DFT results

Crystal & Space group & Case & Method & ¹⁴N Fermi contact hyperfine constant [MHz] & ¹⁴N anisotropic hyperfine constant b (A∥ = a + 2b) [MHz] & e²Qq/h (¹⁴N) [MHz] & Spin density integrated over the atom's Voronoi cell [electrons] \\
\hline
wurtzite AlN & P63mc & Pd on Al's site, charge -2, spin 1/2, about Cs symmetry, nucleus: N with 3 Al at 1.79 to 1.82 Å and 1 Pd at 2.20 Å, 2.2 Å from the atom with the most spin, mean of 2 alike & PBEsol on HSE06 geometries & 2.80 & 3.22 & 1.16 & 0.065 \\